First-principles data

NiRhAs (P4/nmm, no. 129)
functional: the RPA on a second structure type (on r2SCAN's orbitals)
relative energy ΔE of the half-Heusler structure (RPA): -15 meV/atom

ZrVSi (P4/nmm)
functional: the RPA on a second structure type (on r2SCAN's orbitals)
relative energy ΔE of the half-Heusler structure (RPA): 634 meV/atom
absolute RPA energy difference from the half-Heusler structure: 634 meV/atom

LiScGe (P4/nmm, no. 129)
functional: the RPA on a second structure type (on r2SCAN's orbitals)
relative energy ΔE of the half-Heusler structure (RPA): 92 meV/atom
absolute RPA energy difference from the half-Heusler structure: 92 meV/atom

LiZrGe (P4/nmm)
functional: the RPA on a second structure type (on r2SCAN's orbitals)
relative energy ΔE of the half-Heusler structure (RPA): 318 meV/atom
absolute RPA energy difference from the half-Heusler structure: 318 meV/atom

RbBeAs (P6$_3$/mmc, no. 194)
functional: the RPA on a second structure type (on r2SCAN's orbitals)
relative energy ΔE of the half-Heusler structure (RPA): 843 meV/atom
absolute RPA energy difference from the half-Heusler structure: 843 meV/atom

NaBeAs (P6$_3$/mmc, no. 194)
functional: the RPA on a second structure type (on r2SCAN's orbitals)
relative energy ΔE of the half-Heusler structure (RPA): 306 meV/atom
absolute RPA energy difference from the half-Heusler structure: 306 meV/atom